Calculated properties

Nb8Si (Immm) by r²SCAN => magnetization M 0.0 μB/atom